DFT results

compound	system	method	remark	result
monoclinic (P21/c) ZrO2 with Zn on 3.12% of the cation sites and compensating vacancies on 1.56% of the O sites	clamped to the polar phase's (111) plane at +2% biaxial strain, in its own lowest orientation, one quasi-random Zr31ZnO63 cell	r²SCAN+rVV10	-	⟨Z*⟩ of Zn 2.50 e; ⟨Z*⟩ of Zr 5.29 e; ⟨Z*⟩ of O -2.64 e
Zn-doped tetragonal (P42/nmc) Hf0.5Zr0.5O2 with Zn on 3.12% of cation sites and compensating vacancies on 1.56% of O sites	clamped to the polar phase's (001) plane at +2% biaxial strain, in its own lowest orientation, one quasi-random Zr16Hf15ZnO63 cell	r²SCAN+rVV10	the tetragonal cell is distorted, and is tetragonal only on average	⟨Z*⟩ of Zn 2.24 e; ⟨Z*⟩ of Hf 5.23 e; ⟨Z*⟩ of Zr 5.32 e; ⟨Z*⟩ of O -2.63 e
wurtzite Zn0.67Mg0.33O with 2.08% of the anions replaced by S	stress-free, one quasi-random Zn32Mg16O47S cell	r²SCAN+rVV10	-	mean Born effective charge of Zn, ⊥ c 2.01 e; mean Z*zz of Zn (z ∥ c) 2.05 e; mean Born effective charge of Mg, ⊥ c 1.89 e; mean Z*zz of Mg (z ∥ c) 2.00 e; mean Born effective charge of O, ⊥ c -1.98 e; mean Z*zz of O (z ∥ c) -2.04 e
wurtzite-type Zn0.67Mg0.33O containing Sn at 4.17% of cation sites and charge-balancing cation vacancies at 4.17% of cation sites	stress-free, one quasi-random Zn28Mg16Sn2O48 cell	r²SCAN+rVV10	-	mean Born effective charge of Zn, ⊥ c 2.02 e; mean Z*zz of Zn (z ∥ c) 2.06 e; mean Born effective charge of Mg, ⊥ c 1.88 e; mean Z*zz of Mg (z ∥ c) 2.04 e; mean Born effective charge of Sn, ⊥ c 3.31 e; mean Z*zz of Sn (z ∥ c) 3.88 e
wurtzite-type Zn0.67Mg0.33O containing In at 8.33% of cation sites and charge-balancing cation vacancies at 4.17% of cation sites	stress-free, one quasi-random Zn26Mg16In4O48 cell	r²SCAN+rVV10	-	mean Born effective charge of Zn, ⊥ c 2.04 e; mean Z*zz of Zn (z ∥ c) 2.06 e; mean Born effective charge of Mg, ⊥ c 1.87 e; mean Z*zz of Mg (z ∥ c) 2.03 e; mean Born effective charge of In, ⊥ c 2.86 e; mean Z*zz of In (z ∥ c) 3.18 e
wurtzite-type Zn0.67Mg0.33O containing Hf at 2.08% of cation sites and charge-balancing cation vacancies at 2.08% of cation sites	stress-free, one quasi-random Zn30Mg16HfO48 cell	r²SCAN+rVV10	-	mean Born effective charge of Zn, ⊥ c 2.01 e; mean Z*zz of Zn (z ∥ c) 2.05 e; mean Born effective charge of Mg, ⊥ c 1.89 e; mean Z*zz of Mg (z ∥ c) 2.01 e; mean Born effective charge of Hf, ⊥ c 3.81 e; mean Z*zz of Hf (z ∥ c) 4.71 e
wurtzite-structure ZnO containing 8.33 at.% lithium and 8.33 at.% indium relative to total cations	stress-free, one quasi-random Zn40Li4In4O48 cell	r²SCAN+rVV10	-	mean Born effective charge of Zn, ⊥ c 2.09 e; mean Z*zz of Zn (z ∥ c) 2.11 e; mean Born effective charge of Li, ⊥ c 1.04 e; mean Z*zz of Li (z ∥ c) 1.09 e; mean Born effective charge of In, ⊥ c 2.92 e; mean Z*zz of In (z ∥ c) 3.04 e